DFT results

Cu4SiGeS6 (Cm)
functional: r²SCAN
volume: 17.9 Å³ per atom

La4SSc4Se (No. 12)
functional: PBEsol
calculated band gap: 0.00 eV

AgSSeY (No. 35)
functional: HSE06
calculated band gap: 1.84 eV

BaCa3O4 (No. 123)
functional: LDA
remark: without LO-TO splitting
highest zone-center phonon: 515 cm⁻¹

gamma-triphosphorus pentanitride, uniaxial ε_[100] = -3%, ε⊥ = 0
functional: PBEsol
energy relative to the unstrained cell: 23.59 meV/atom
uniaxial stress, positive in tension: -27.59 GPa

Eu2O2Se (No. 164)
functional: r²SCAN
remark: without LO-TO splitting
highest zone-center phonon: 405 cm⁻¹

GeSSeSn (No. 59), pressurized to 1 GPa
functional: PBEsol
lowest optical phonon at the zone centre (negative if imaginary): -47.81 cm⁻¹

NbRuTi (No. 107)
functional: PET-MAD-S 1.6 (machine-learned potential)
remark: without LO-TO splitting
highest zone-center phonon: 302 cm⁻¹

CdGa2Zr (No. 123), pressurized to 1.5 GPa
functional: HSE06
volume: 18.0 Å³ per atom

barium aluminum niobate (No. 225), +2% uniaxial strain parallel to [111]
functional: PBEsol
remark: without LO-TO splitting
highest zone-center phonon: 747 cm⁻¹

Cd2HfO4 (No. 12)
functional: PET-MAD-S 1.6 (machine-learned potential)
volume: 13.4 Å³ per atom

AcCsSSe (No. 10)
functional: r2SCAN+D3(BJ)-ATM
volume: 36.5 Å³ per atom

CuIr2 (No. 164)
functional: r2SCAN+rVV10
volume: 13.4 Å³ per atom

Ga2Ru (No. 70)
functional: rev-vdW-DF2
volume: 14.4 Å³ per atom

Ga3Rh3Ti3VW2 (No. 44)
functional: r²SCAN
remark: not the ground state
formation energy: -0.38 eV per atom

LaPPt5 (No. 123)
functional: HSE06
density of states within about 0.2 eV of the Fermi level: 0.338 states/eV per atom